With binary-encounter-Bethe (BEB) theory on Hartree-Fock orbitals with an ωB97M-V threshold, we obtain for gaseous B(vinyl)Cl2 (name: dichloro(vinyl)borane) (remark: not checked against measurements) a total ionisation cross section σ_ion for 100 eV electrons of 11.8 Å², a total ionisation cross section σ_ion for 200 eV electrons of 9.21 Å², a total ionisation cross section σ_ion for 500 eV electrons of 5.34 Å² and a total ionisation cross section σ_ion for 1000 eV electrons of 3.22 Å².